DFT results

Crystal; Symmetry; Functional; Result
Ba24Sc23InO60; Pm; DFT-HSE06; calculated band gap with spin-orbit coupling 4.18 eV
Au3Sb(NO2)4(NO3)16; P-1; HSE06+D3; "calculated band gap with spin-orbit coupling 3.26 eV; density 2.94 g/cm³; energy above competing phases 19 meV/atom"
LiCu15Al16Se24S8; P1; B3LYP; "calculated band gap with spin-orbit coupling 2.69 eV; density 4.17 g/cm³; energy above competing phases 7 meV/atom"
SrMg3Zn12Te16; I-4m2; HSEsol; "calculated band gap with spin-orbit coupling 1.92 eV; density 5.17 g/cm³; energy above competing phases 59 meV/atom"